At the ωB97M-V//ωB97X-D3(BJ) level, the formation of WO(OH)BrCl₂ from WO₂Cl₂ and HBr via gas-phase addition (remark: not checked against measurements; part of the path wasn't followed, so the barrier may be higher) shows an activation enthalpy at 298 K relative to the separated reactants on the singlet surface of 36.4 kJ/mol. According to r2SCAN-D4//ωB97X-D3(BJ), the gas-phase abstraction Rh(acac)3 + CH3 → Rh(CH3C(O)CHC(CH2)O)(acac)2 + CH4 (acac: acetylacetonate) (remark: the same calculation in ωB97M-V missed its lab check on activation energies) has an activation enthalpy at 298 K relative to the separated reactants on the doublet surface of 20.1 kJ/mol.